Q: What does PBEsol on HSE06 geometries give for the Y<sub>Al</sub>–Zr<sub>Al</sub> pair in α-Al<sub>2</sub>O<sub>3</sub> (R-3c, #167) (charge -1, spin 1, about C1 symmetry, nucleus: Al with 6 O at 1.74 to 2.04 Å, 3.31 Å from the atom with the most spin) (remark: the isotropic part lacks core polarization)?
A: The isotropic ²⁷Al hyperfine coupling a is 16.0 MHz and the axial ²⁷Al hyperfine coupling b (A∥ = a + 2b) is 0.77 MHz.